Computed values

Compound	Symmetry	Theory	Result
monoclinic Ti3Ta2Nb2	C2/m, monoclinic	r2SCAN	D(EF) with spin-orbit interaction 1.25 per eV per atom; spin-orbit-corrected cohesive energy E_coh 5.91 eV/atom
monoclinic RhIr2Te6	C2/m, monoclinic	r2SCAN	free-carrier plasma frequency 2.29 eV; rms electron group velocity at EF 4.73 ×10⁵ m/s; resistivity–mean free path product (ρλ) 47.4 ×10⁻¹⁶ Ω m²; smallest principal plasma frequency 1.35 eV; Drude plasma energy (maximum over directions) 2.89 eV; product of resistivity and electron mean free path along the most favourable axis 32.4 ×10⁻¹⁶ Ω m²
triclinic Sr4Fe3O10	P-1, triclinic	r²SCAN+U shifted to the HSE06 gap	n(0) 3.07; electronic contribution to the dielectric constant 9.44; refractive index n (λ = 589 nm) 1.88; Δn(λ → ∞) 0.745; birefringence Δn at 589 nm 1.175; E_onset (direct absorption, α = 1/μm) 0.90 eV
orthorhombic Ag2ZnGa2	Cmc2_1, orthorhombic	r2SCAN	formation energy 0.05 eV/atom
monoclinic ordered Hg0.5Cd0.5Cl2	C2/m, monoclinic	r²SCAN+rVV10 shifted to the HSE06 gap	E_onset (direct absorption, α = 1/μm) 4.13 eV; calculated offset of the absorption onset above the band gap 0.50 eV; E_onset (direct absorption, α = 10/μm) 4.71 eV; direct optical absorption coefficient α at λ = 589 nm 0.00 per μm; ideal solar cell efficiency for a 0.5 μm thick absorber with direct absorption only 0.0 %
cubic Ta6SnSb	Pm-3, cubic	r2SCAN	reflectivity at 450 nm 52 %; reflectivity at 550 nm 52 %; reflectivity at 633 nm 56 %; reflectivity at 650 nm 57 %
orthorhombic CaPdIn3	Pnma, orthorhombic	r2SCAN	average volume per atom 23.7 Å^3/atom
orthorhombic Ca3Rh4Ge4	Immm, orthorhombic	r2SCAN	ε2 at 0.5 eV excluding the intraband (Drude) term 49; ε2 at 0.75 eV excluding the intraband (Drude) term 42; ε2 at 1 eV excluding the intraband (Drude) term 30; ε2 at 1.25 eV excluding the intraband (Drude) term 22; ε2 at 1.5 eV excluding the intraband (Drude) term 21; ε2 at 2 eV excluding the intraband (Drude) term 17
Sc3RuGa3Sn2	P-62m	r2SCAN	electric field gradient (EFG) Vzz at tin nuclei -11.3 ×10²¹ V/m²; Sn quadrupolar asymmetry parameter ηQ 0.00
La4PSe3	Cmmm	r²SCAN+rVV10	formation energy -2.21 eV/atom
monoclinic Pd8ZnAl2	C2/m, monoclinic	r2SCAN	free-carrier plasma frequency 5.02 eV; rms electron group velocity at EF 6.46 ×10⁵ m/s; resistivity–mean free path product (ρλ) 13.5 ×10⁻¹⁶ Ω m²; smallest principal plasma frequency 4.46 eV; Drude plasma energy (maximum over directions) 5.63 eV; product of resistivity and electron mean free path along the most favourable axis 11.4 ×10⁻¹⁶ Ω m²
rhombohedral CaBiO3	R3, rhombohedral	HSE06	calculated band gap 2.82 eV